DFT results

r2SCAN+D3(BJ) gives TaSe5 (No. 63) a formation energy of -0.43 eV/atom.
HSE06 predicts that MoCo3B2 (P6/mmm) has a formation energy of 0.17 eV/atom.
PBEsol predicts that Rh3HfZr2 (No. 71) has a formation energy of -0.85 eV/atom.
r2SCAN predicts that Tl2MnSiSe4 (I-42m) has a formation energy of -0.66 eV/atom.